Sc4HfTiIn6 in I4/mmm, +2.25% (001) biaxial strain, out-of-plane dimension fixed; PET-OMat-S (machine-learned potential); energy relative to the unstrained cell: 9.701 meV/atom; mean in-plane stress, positive in tension: 3.062 GPa
TiSn3S3Se5 in P3m1, uniaxial [1-100] strain of +1.6%; PET-MAD-S 1.6+D3(BJ) (machine-learned potential); energy relative to the unstrained cell: 1.915 meV/atom; uniaxial stress, positive in tension: 1.568 GPa
Al2GeS in I-42d, (110)-plane biaxial strain: -0.5%; SevenNet-l3i5 (machine-learned potential); energy relative to the unstrained cell: 0.329 meV/atom; mean in-plane stress, positive in tension: -0.464 GPa
Mg3ZnO4 in Pm-3m, +2% (001) biaxial strain, out-of-plane dimension fixed; revTPSS; energy relative to the unstrained cell: 7.038 meV/atom; mean in-plane stress, positive in tension: 6.919 GPa
γ-InSe in R3m, +3% uniaxial strain along [1-100], other dimensions held; r2SCAN+D3(BJ); energy relative to the unstrained cell: 5.548 meV/atom; uniaxial stress, positive in tension: 2.011 GPa
LuSb2O4Cl in P4/mmm, +2.4% biaxial strain in the (100) plane; r2SCAN+D3(BJ); energy relative to the unstrained cell: 6.933 meV/atom; mean in-plane stress, positive in tension: 2.981 GPa
zinc-blende MgSe in F-43m, -1.6% biaxial strain in the (001) plane; SOGGA11 (remark: doubtful: the cells may be in different spin or electronic states, so their differences needn't come from the stated change); energy relative to the unstrained cell: 2.036 meV/atom; mean in-plane stress, positive in tension: -0.701 GPa
scandium oxysulfide (Sc2O2S) in P-3m1, +3% (0001) biaxial strain, out-of-plane dimension fixed; MACE-MPA-0+D3(BJ) (machine-learned potential); energy relative to the unstrained cell: 23.14 meV/atom; mean in-plane stress, positive in tension: 8.758 GPa
AlBAs2 in R3m, (0001)-plane biaxial strain: -1%; TPSS; energy relative to the unstrained cell: 2.204 meV/atom; mean in-plane stress, positive in tension: -1.910 GPa
CuPt-ordered InGaP2 in R3m, +3% (10-10) biaxial strain, out-of-plane dimension fixed; r2SCAN; energy relative to the unstrained cell: 22.11 meV/atom; mean in-plane stress, positive in tension: 4.878 GPa
Ba3SrTa2O9 in P-3m1, +2% (0001) biaxial strain, out-of-plane dimension fixed; PBEsol; energy relative to the unstrained cell: 10.28 meV/atom; mean in-plane stress, positive in tension: 5.103 GPa
Al2InP3 in P6322, (10-10)-plane biaxial strain: -1.2%; PET-OMAD-S (machine-learned potential); energy relative to the unstrained cell: 2.274 meV/atom; mean in-plane stress, positive in tension: -1.769 GPa
MgCdZn2TeSe3 in Cm, +0.75% shear strain between [010] and [001]; r2SCAN; energy relative to the unstrained cell: 0.104 meV/atom; shear stress: 0.168 GPa
GaAlNP in P3m1, uniaxial [11-20] strain of -2.25%; r2SCAN; energy relative to the unstrained cell: 4.215 meV/atom; uniaxial stress, positive in tension: -4.157 GPa
AcSCl in F-43m, +1% biaxial strain in the (111) plane; BEEF-vdW; energy relative to the unstrained cell: 1.085 meV/atom; mean in-plane stress, positive in tension: 0.630 GPa
4H-silicon carbide, (11-20)-plane biaxial strain: -0.5%; GFN1-xTB (tight binding); energy relative to the unstrained cell: 0.811 meV/atom; mean in-plane stress, positive in tension: -2.307 GPa
Li3N in Pm-3m, +3% uniaxial strain along [001], other dimensions held; MS-PBEl; energy relative to the unstrained cell: 3.007 meV/atom; uniaxial stress, positive in tension: 2.971 GPa
mercuric selenide (HgSe) in P3221, uniaxial [1-100] strain of -0.75%; LDA; energy relative to the unstrained cell: 0.250 meV/atom; uniaxial stress, positive in tension: -0.314 GPa
wurtzite CdSe in P63mc, -2.25% uniaxial strain along [11-20]; r2SCAN; energy relative to the unstrained cell: 2.125 meV/atom; uniaxial stress, positive in tension: -0.980 GPa
Ba2Ag2SeTeF2 in P4mm, +3% (100) biaxial strain, out-of-plane dimension fixed; PET-MAD-S 1.6 (machine-learned potential); energy relative to the unstrained cell: 14.01 meV/atom; mean in-plane stress, positive in tension: 2.947 GPa
delafossite YCuO2 in R-3m, -2% biaxial strain in the (11-20) plane; WC; energy relative to the unstrained cell: 10.25 meV/atom; mean in-plane stress, positive in tension: -5.492 GPa
Sr2AlO3H in I4mm, -1.5% biaxial strain in the (110) plane; r2SCAN+rVV10; energy relative to the unstrained cell: 4.838 meV/atom; mean in-plane stress, positive in tension: -4.171 GPa
MgZnO2 in R3m, (0001)-plane biaxial strain: -2%; LDA; energy relative to the unstrained cell: 8.648 meV/atom; mean in-plane stress, positive in tension: -5.545 GPa
CsRbHOCl in P1, (001)-plane biaxial strain: +1.5%; r2SCAN; energy relative to the unstrained cell: 1.359 meV/atom; mean in-plane stress, positive in tension: 0.520 GPa